Calculated properties

CaMn4O8 (space group P-1) | r2SCAN+U shifted to the HSE06 gap | n(589 nm, E nearly ⊥ ac) 1.96 | RI at 589 nm (48° from the c axis) 2.29 | RI at 589 nm (vibration direction 20° from a) 2.42
monoclinic Tc$_2$SnF$_8$ (space group No. 12) | r2SCAN+rVV10 shifted to the HSE06 gap | RI at 589 nm (vibration direction 6° from a) 1.89 | RI at 589 nm (along b) 1.92 | 589 nm index of refraction with vibration direction nearly normal to (001) 2.43
monoclinic Pu$_2$Fr$_2$O$_7$ (space group No. 12) | r2SCAN shifted to the HSE06 gap | index of refraction at 589 nm for light polarized perpendicular to the ab-plane 2.10 | RI at 589 nm (along b) 2.33 | refractive index n$_a$ at 589 nm 2.51
monoclinic BaAgCsBr$_4$ (space group No. 11) | r2SCAN+rVV10 shifted to the HSE06 gap | RI at 589 nm (along b) 1.83 | RI at 589 nm (vibration direction 39° from a) 1.85 | RI at 589 nm (19° from the c axis) 1.88
rhombohedral Rh$_3$PtLi$_3$O$_8$ (space group No. 166) | r2SCAN shifted to the HSE06 gap | ordinary refractive index at 589 nm 2.63 | c-axis refractive index at 589 nm 2.24
trigonal Ca$_6$N$_3$Br$_2$F (space group No. 164) | r2SCAN shifted to the HSE06 gap | ordinary refractive index at 589 nm 2.17 | c-axis refractive index at 589 nm 2.20
LiAlB14 (space group Imma) | r2SCAN shifted to the HSE06 gap | refractive index n$_a$ at 589 nm 3.02 | RI at 589 nm (along b) 2.98 | c-axis refractive index at 589 nm 2.96
trigonal TaPdAcO$_6$ (space group No. 163) | r2SCAN shifted to the HSE06 gap | ordinary refractive index at 589 nm 2.35 | c-axis refractive index at 589 nm 2.19